DFT results

orthorhombic Hf₂TiNb₂N₅ in Immm (+0.75% biaxial strain in the (010) plane) was studied in PBEsol, where its a equals 3.133 Å, its b equals 4.385 Å, its lattice parameter c equals 15.64 Å, its crystal density equals 10.21 g/cm3, its nearest-neighbor distance averaged over all atoms equals 2.181 Å and its minimum first-shell distance around Ti equals 2.159 Å.